Simulation summary

SrZnGe$_{2}$ (strontium zinc germanide) (space group Cmcm) by isotropic Eliashberg theory in r2SCAN → T$_{c}$ from the isotropic Eliashberg equations using r2SCAN with any SOC correction applied 1.8 K